## cubic BaF2
DFT (r2SCAN) results
mean Bader basin volume V_Bader of Ba: 24.2 Å^3
mean Bader basin volume V_Bader of F: 16.6 Å^3

## orthorhombic BaZn2 (#74)
DFT (r2SCAN) results
mean Bader basin volume V_Bader of Ba: 28.3 Å^3
mean Bader basin volume V_Bader of Zn: 24.5 Å^3

## tetragonal GaIn3Pt4Sr2 (#115)
DFT (r2SCAN) results
mean Bader basin volume V_Bader of Sr: 19.3 Å^3
mean Bader basin volume V_Bader of Pt: 28.1 Å^3
mean Bader basin volume V_Bader of In: 19.6 Å^3
mean Bader basin volume V_Bader of Ga: 17.5 Å^3

## monoclinic Au2Ga5Mg4 (#10)
DFT (r2SCAN) results
mean Bader basin volume V_Bader of Mg: 6.3 Å^3
mean Bader basin volume V_Bader of Au: 27.8 Å^3
mean Bader basin volume V_Bader of Ga: 24.1 Å^3

## strontium ye'elimite (Al6O16SSr4) (#217)
DFT (r2SCAN) results
mean Bader basin volume V_Bader of Sr: 18.6 Å^3
mean Bader basin volume V_Bader of Al: 3.5 Å^3
mean Bader basin volume V_Bader of S: 3.4 Å^3
mean Bader basin volume V_Bader of O: 19.2 Å^3

## orthorhombic Cl7KPu2 (#65)
r²SCAN+U results
mean Bader basin volume V_Bader of K: 26.0 Å^3
mean Bader basin volume V_Bader of Pu: 19.8 Å^3
mean Bader basin volume V_Bader of Cl: 33.7 Å^3

## orthorhombic Co2PtY6 (#71)
DFT (r2SCAN) results
mean Bader basin volume V_Bader of Y: 20.5 Å^3
mean Bader basin volume V_Bader of Co: 26.3 Å^3
mean Bader basin volume V_Bader of Pt: 40.6 Å^3

## hexagonal Al2Mg6Zn (#189)
DFT (r2SCAN) results
mean Bader basin volume V_Bader of Mg: 8.0 Å^3
mean Bader basin volume V_Bader of Zn: 42.1 Å^3
mean Bader basin volume V_Bader of Al: 44.5 Å^3

## tetragonal Ca2SrZn3 (#123)
DFT (r2SCAN) results
mean Bader basin volume V_Bader of Sr: 21.6 Å^3
mean Bader basin volume V_Bader of Ca: 15.6 Å^3
mean Bader basin volume V_Bader of Zn: 34.3 Å^3

## hexagonal IrSnTm (#189)
DFT (r2SCAN) results
mean Bader basin volume V_Bader of Tm: 14.8 Å^3
mean Bader basin volume V_Bader of Ir: 25.7 Å^3
mean Bader basin volume V_Bader of Sn: 20.7 Å^3

## tetragonal MnZr3 (#123)
DFT (r2SCAN) results
mean Bader basin volume V_Bader of Zr: 21.4 Å^3
mean Bader basin volume V_Bader of Mn: 20.8 Å^3

## triclinic C9H9F3N4O4 (#2)
r²SCAN+rVV10 results
mean Bader basin volume V_Bader of C: 6.5 Å^3
mean Bader basin volume V_Bader of H: 4.8 Å^3
mean Bader basin volume V_Bader of O: 17.4 Å^3
mean Bader basin volume V_Bader of N: 12.1 Å^3
mean Bader basin volume V_Bader of F: 14.8 Å^3

## CsZn4As3 (P4/mmm)
DFT (r2SCAN) results
mean Bader basin volume V_Bader of Cs: 36.6 Å^3
mean Bader basin volume V_Bader of Zn: 15.0 Å^3
mean Bader basin volume V_Bader of As: 29.8 Å^3

## orthorhombic Ir2MgPtY3Zn2 (#38)
DFT (r2SCAN) results
mean Bader basin volume V_Bader of Y: 15.0 Å^3
mean Bader basin volume V_Bader of Mg: 6.5 Å^3
mean Bader basin volume V_Bader of Ir: 31.2 Å^3
mean Bader basin volume V_Bader of Pt: 29.9 Å^3
mean Bader basin volume V_Bader of Zn: 16.1 Å^3

## tetragonal Cu3Pd12Pt (#123)
DFT (r2SCAN) results
mean Bader basin volume V_Bader of Pd: 15.0 Å^3
mean Bader basin volume V_Bader of Pt: 16.7 Å^3
mean Bader basin volume V_Bader of Cu: 11.2 Å^3

## C14H10FNOS (P-1)
r²SCAN+rVV10 results
mean Bader basin volume V_Bader of C: 9.8 Å^3
mean Bader basin volume V_Bader of H: 6.5 Å^3
mean Bader basin volume V_Bader of O: 14.3 Å^3
mean Bader basin volume V_Bader of N: 16.5 Å^3
mean Bader basin volume V_Bader of S: 22.2 Å^3
mean Bader basin volume V_Bader of F: 17.2 Å^3

## NaTi8O13 (P1)
r²SCAN+U results
mean Bader basin volume V_Bader of Na: 10.0 Å^3
mean Bader basin volume V_Bader of Ti: 8.1 Å^3
mean Bader basin volume V_Bader of O: 13.9 Å^3

## orthorhombic CaRhSi2 (#62)
DFT (r2SCAN) results
mean Bader basin volume V_Bader of Ca: 13.2 Å^3
mean Bader basin volume V_Bader of Rh: 21.2 Å^3
mean Bader basin volume V_Bader of Si: 18.7 Å^3

## rhombohedral BiI6In2Tl (#146)
r²SCAN+rVV10 results
mean Bader basin volume V_Bader of Tl: 32.5 Å^3
mean Bader basin volume V_Bader of Bi: 24.6 Å^3
mean Bader basin volume V_Bader of In: 34.2 Å^3
mean Bader basin volume V_Bader of I: 51.9 Å^3

## monoclinic BrIOU (#7)
r²SCAN+rVV10 results
mean Bader basin volume V_Bader of U: 18.3 Å^3
mean Bader basin volume V_Bader of O: 11.6 Å^3
mean Bader basin volume V_Bader of I: 39.7 Å^3
mean Bader basin volume V_Bader of Br: 33.6 Å^3

## orthorhombic Al4Co2HfSc (#38)
DFT (r2SCAN) results
mean Bader basin volume V_Bader of Sc: 11.2 Å^3
mean Bader basin volume V_Bader of Hf: 15.5 Å^3
mean Bader basin volume V_Bader of Co: 26.4 Å^3
mean Bader basin volume V_Bader of Al: 11.0 Å^3

## Pd8AlSb2 (Immm)
DFT (r2SCAN) results
mean Bader basin volume V_Bader of Pd: 17.3 Å^3
mean Bader basin volume V_Bader of Al: 7.1 Å^3
mean Bader basin volume V_Bader of Sb: 17.1 Å^3

## monoclinic BiO6Os2 (#15)
DFT (r2SCAN) results
mean Bader basin volume V_Bader of Bi: 18.2 Å^3
mean Bader basin volume V_Bader of Os: 10.7 Å^3
mean Bader basin volume V_Bader of O: 11.3 Å^3

## trigonal Cr8Ta3V (#156)
DFT (r2SCAN) results
mean Bader basin volume V_Bader of Ta: 15.3 Å^3
mean Bader basin volume V_Bader of V: 11.2 Å^3
mean Bader basin volume V_Bader of Cr: 12.9 Å^3